Calculated properties

1. bare Co(0001) surface, surface Co atom (bonded to 9 Co, and to Si of the adsorbate; 0.1 Å below the adsorbate-free surface's top heavy atom) beside reacted Si2Cl6 (split into Cl3Si2 (on Co) and 3 × Cl (on Co)), coverage 1.19 per nm²: RPBE ΔSCF on r²SCAN+rVV10 geometries (remark: its lab check passed, but had no case like this; other products may be lower; about the mean of a spin-split line) Co 2p3/2 chemical shift referenced to the substrate's own Co 2p3/2 line -0.05 eV
2. bare CoSi2(111), ending in a Si-Co-Si trilayer, Co atom (bonded to 7 C, and to Si of the surface) of intact adsorbed CoCp(CO)2, coverage 0.91 per nm²: PBEsol ΔSCF on r²SCAN+rVV10 geometries (remark: not checked against measurements; partly dissociated, with a bond stretched by over 18%; less sure for a transition metal in a compound) core-level Co 2p3/2 binding-energy shift (relative to Co bonded to 7 C in gaseous CoCp(CO)2, after adding the adsorbate-free surface's work function) -1.64 eV